## GeN2Sr(001) (P21/c, #14), thickness t = 5.2 Å
PET-MAD-S 1.6 (machine-learned potential) results
E_surf: 1.3 J/m^2

## Ru2GeSi (P21), (100) surface, 9.5 Å film
LDA results
remark: doubtful: it includes the strain energy of another functional's geometry
E_surf: 2.4 J/m^2

## FeGeHf(001) (I4/mmm, #139), thickness t = 13.1 Å
BEEF-vdW results
remark: doubtful: it includes the strain energy of another functional's geometry
E_surf: 1.8 J/m^2

## B2NP(100) (Pmn21, #31), thickness t = 10.0 Å
HSE06 results
E_surf: 0.0 J/m^2

## Al6AuGe4La2(10-11) (R-3m, #166), thickness t = 11.0 Å
PBEsol results
E_surf: 1.1 J/m^2

## Co8Mo(001) (I4/mmm, #139), thickness t = 5.2 Å
r2SCAN results
remark: doubtful
E_surf: 2.5 J/m^2

## PdBiTe (P213), (001) surface, 13.3 Å film
r2SCAN+SOC results
remark: doubtful: it includes the strain energy of another functional's geometry
E_surf: 0.4 J/m^2

## Al2CaRh2(100) (P4/mbm, #127), thickness t = 7.4 Å
r2SCAN results
E_surf: 1.9 J/m^2

## FO4Rb3(100) (I4/mmm, #139), thickness t = 10.1 Å
HSE06 results
remark: doubtful: it includes the strain energy of another functional's geometry
E_surf: 0.1 J/m^2

## AcBrO(101) (P4/nmm, #129), thickness t = 11.1 Å
HSE06 results
E_surf: 0.8 J/m^2

## CoNi2Ta(100) (I-4m2, #119), thickness t = 7.2 Å
SevenNet-l3i5 (machine-learned potential) results
E_surf: 2.1 J/m^2

## CoGeSc2Si(010) (C2/m, #12), thickness t = 5.9 Å
r2SCAN+rVV10 results
E_surf: 2.3 J/m^2